DFT results

formula	symmetry	theory	remark	energy of mixing from OsAl and NiAl in the Pm-3m structure [meV/atom]
Al$_{2}$OsNi	P4/mmm, no. 123	PET-OMAD-S (machine-learned potential)	doubtful: the cell and its end members may not have kept one structure	-54.81